DFT results

With RPA@r²SCAN, we obtain for KAlSi in P-6m2 a formation energy of -0.11 eV per atom.

Calculations on Pt₅In in P6̄2m with DFT (LDA) yield a formation energy of -0.17 eV per atom.

With LAK, we obtain for Ta₄WMoRu₂ in Amm2 (remark: doubtful: it includes the strain energy of another functional's geometry) a formation energy of -0.39 eV per atom.

Calculations on CaIrAl₄Si₂ in P4/mmm with r²SCAN+SOC yield a formation energy of -0.60 eV per atom.

With OFR2, we obtain for Sr₂Pt₂Cd in Immm (remark: doubtful: it includes the strain energy of another functional's geometry) a formation energy of -0.74 eV per atom.

Calculations on Ba₃Sr₃Zn₂ in Immm with DFT-HSE06 yield a formation energy of -0.07 eV per atom.

With TPSS, we obtain for Cr2PdNi3P3 in Amm2 (remark: doubtful: it includes the strain energy of another functional's geometry) a formation energy of -0.50 eV per atom.

Calculations on La4SeS3Cl4 in Pm with DFT-HSE06 yield a formation energy of -2.47 eV per atom.